Simulation summary

Q: What does a collision-limit estimate on ωB97M(2)//PBE0-D3(BJ) give for the gas-phase reaction TiCl(OH)3 → Ti(OH)3 + Cl (remark: not checked against measurements)?
A: The log10 k_∞ (s⁻¹), upper bound, 200 °C is -28.0, the log10 k_∞ (s⁻¹), upper bound, 300 °C is -20.2 and the log10 k_∞ (s⁻¹), upper bound, 400 °C is -14.7.

Q: What does RPBE give for the fcc Cu(111) / AlAu2-terminated P21/m AuAl(101) junction (stacking from bottom to top, 11:2 coincidence cell, strain ≤ 2.1%, close-packed rows rotated by 7° from one crystal to the next) (remark: the same calculation in r2SCAN missed its lab check; an idealized interface)?
A: The adhesion work of AuAl atop Cu is 1.66 J/m².

Q: What does HSE06 ΔSCF on r²SCAN geometries give for an O atom (neighbours Zn at 1.96 Å (which has 4 O), In at 2.04 Å (4 O), In at 2.13 Å (6 O), Zn at 2.15 Å (3 O); 2.62 Å from the defect) at an O vacancy (charge 0; the missing O was bonded to 1 In, 1 Ga and 2 Zn; nearest metals Zn at 1.7 Å, Ga at 1.8 Å, Zn at 2.3 Å, In at 2.4 Å and Zn at 2.9 Å) in amorphous InGaZnO4 (cooled at 3 K/ps) (remark: not checked against measurements; a learned potential made the glass)?
A: The O 1s chemical shift in binding energy, referenced to the average of all O sites in the defect-free film is 0.30 eV.

Task: estimate the r2SCAN result for an O atom (bonded to 2 In and 2 Zn; 2.75 Å from the defect) at an O vacancy holding one H (charge -1; as H on metal; the missing O was bonded to 4 In; nearest metals In at 1.9 Å, In at 2.2 Å, In at 2.3 Å, In at 2.7 Å and Zn at 2.9 Å) in amorphous In-Zn oxide (In:Zn = 1:2) (remark: such values missed their lab check; a learned potential made the glass; it may ionize in a larger cell; metals trap two of the electrons, and in HSE06 such forms are almost never as stable as charge +1).
Answer: C_Q(¹⁷O) 1.01 MHz and EFG asymmetry parameter η 0.80